| formula | symmetry | theory | remark | formation energy [eV atom⁻¹] |
|---|---|---|---|---|
| Ni3PdSi4 | I4mm | GGA-PBEsol | - | -0.52 |
| Tl5BiSe4 | C2/m | LDA | doubtful: it includes the strain energy of another functional's geometry | -0.25 |
| MgMnIn4Se3S5 | Cm | GGA-PBEsol | - | -0.64 |
| AuO | P2_1/c | WC | doubtful: it includes the strain energy of another functional's geometry | 0.00 |
| Nb2WCrC2 | P4mm | r²SCAN | - | -0.41 |
| ThNiAl | P-62m | r²SCAN | - | -0.61 |
| MgCdTaPd9 | I4/mmm | r2SCAN+D3(BJ)-ATM | doubtful: it includes the strain energy of another functional's geometry | -0.46 |
| ErPd2Si2 | I4/mmm | PET-OMat-S (machine-learned potential) | - | -0.93 |
| Au6Ag2Zn3 | C2/m | HSE | doubtful: it includes the strain energy of another functional's geometry | -0.16 |
| Pd8As2P | C2/m | SCAN+rVV10 | doubtful: it includes the strain energy of another functional's geometry | -0.44 |
| ordered AlSb0.5P0.5 | I-42d | HSE | - | -0.36 |
| ordered HfS0.5Te1.5 | C2/m | r2SCAN-L | doubtful: it includes the strain energy of another functional's geometry | -1.14 |
| Cr5Mn | Cmmm | r²SCAN | doubtful: a missing or small moment may come from starting with too little spin, or none | 0.31 |
| YSc2Al | P4mm | BEEF-vdW | doubtful: it includes the strain energy of another functional's geometry | -0.19 |
| Sc3Se | Cmcm | TM | - | -0.86 |
| Hf3NiGe2 | Pnma | MACE-MPA-0 (machine-learned potential) | - | -0.67 |
| In2Al4N3P3 | Cm | OFR2 | doubtful: it includes the strain energy of another functional's geometry | -0.41 |
| MgB2F8 | C2/m | r2SCAN+D3(BJ) | - | -3.30 |
| In4Al2AsSb5 | C2 | MACE-MPA-0 (machine-learned potential) | - | -0.16 |
| Ca4LaY3Ir4Zn4 | C2 | optB88-vdW | doubtful: it includes the strain energy of another functional's geometry | -0.55 |
| YPt2Si | Pnma | BLYP | doubtful: it includes the strain energy of another functional's geometry | -1.09 |
| MgZrIrIn | F-43m | LDA | doubtful: it includes the strain energy of another functional's geometry | -0.52 |
| ordered AgTaSe2.5S0.5 | Cm | GGA-PBEsol | - | -0.56 |
| Cd3PbS4 | Pm-3m | LDA | - | -0.62 |